Calculated properties

* CaRh2B2 [No. 70]: Meep, on r2SCAN wire-grid extinction ratio at 248 nm 21.4 dB, wire-grid transmittance at 248 nm 43 %